When a slab model of the monoclinic ZrO2 (-111) surface (P21/c, free-standing, 5 cation layers) (with 1 H2O taken up on each face per 44 Å² cell) is calculated with LDA on r²SCAN+rVV10 geometries (remark: the same calculation in r2SCAN+rVV10 missed its lab check), the surface energy σ (mean of both faces, relative to the crystal and free H2O at 0 K) is 0.68 J m-2 and the binding energy per adsorbed H2O relative to the pristine film (negative for favorable binding) is -1.710 eV.
When a slab model of the monoclinic HfO2 (-101) surface (P21/c, free-standing, 8 cation layers) (with 1 × (3 O replaced by 2 N) on each face per 35 Å² cell) is calculated with r²SCAN+rVV10 (remark: not checked against measurements), the surface energy σ (mean of both faces, relative to the crystal and free NH3 and H2O at 0 K) is 4.00 J m-2, the E − E_ref (ref.: bulk monoclinic P21/c with isolated NH3 and H2O at 0 K) is 1081.6 meV per cation, the reaction energy per 3 O replaced by 2 N in the bare film, consuming NH3 and releasing H2O (negative if favorable) is 4.646 eV, the unsigned vacuum potential jump ΔV_vac between opposite faces is 0.00 eV and the ionisation energy minus that of the adsorbate-free film (taken from the bulk valence band edge, mean of both sides) is -0.02 eV.